Calculations on a (11-20) slab of Nb2CN (R-3m) (4.7 Å film) with GGA-PBEsol yield an electronic density of states near the Fermi level (within about 0.2 eV) of 0.566 states/eV per atom.

Calculations on a (101) film of CoSn2 (about 8 Å thick, with Bi for the outermost Sn) with r²SCAN yield an electronic density of states near the Fermi level (within about 0.2 eV) of 0.754 states/eV per atom.

With GGA-PBE, we obtain for TaTiS2 (Imm2) an electronic density of states near the Fermi level (within about 0.2 eV) of 0.570 states/eV per atom and a mean magnitude of the group velocity on the Fermi surface of 4.084 10⁵ m/s.

With rVV10, we obtain for a (001) slab of Pd (Fm-3m) (5.9 Å film) an electronic density of states near the Fermi level (within about 0.2 eV) of 2.236 states/eV per atom.